DFT results

| compound | symmetry | system | theory | remark | highest-frequency Γ mode without LO–TO splitting [cm-1] |
|---|---|---|---|---|---|
| SnInCu10 | C2/m | -2.4% biaxial strain in the (010) plane | PET-MAD-S 1.6 (machine-learned potential) | without LO-TO splitting | 245 |